Calculations on Ti2FeGa (No. 216) (with the lattice vectors of Mn2FeGa) with DFT (PBEsol) yield a Poisson's ratio (Hill average) of 0.400, a longitudinal speed of sound in a polycrystal of 7.003 km/s, a transverse speed of sound in a polycrystal of 2.861 km/s and an elastic Debye temperature of 428.3 K.
With MVS, we obtain for CuGa2AsS2 (I-4m2) a mean electron effective mass of 0.20 m_e.
Calculations on Ba4Co2AuZn (No. 187) with SevenNet-0 (machine-learned potential) (remark: without LO-TO splitting) yield a highest zone-center phonon frequency of 107 cm-1.
With PBE0, we obtain for Cd4SSeTe2 (I-42m) a calculated band gap of 2.0 eV.
Calculations on Cd3GeS3Te (No. 38) ((001) in-plane biaxial strain of -4.5%, no out-of-plane cell relaxation) with r2SCAN meta-GGA yield a mean electron effective mass of 0.35 m_e.
Calculations on CoPd3 (Cmmm) with RPA@PBEsol (remark: doubtful: it includes the strain energy of another functional's geometry) yield a formation energy of 0.0 eV/atom.
With HSE12, we obtain for GePbC (No. 109) a density of states within about 0.2 eV of the Fermi level of 0.388 states/eV per atom.
With DFT (PBEsol), we obtain for TlCuSe (No. 194) (remark: without LO-TO splitting) a highest zone-center phonon frequency of 212 cm-1.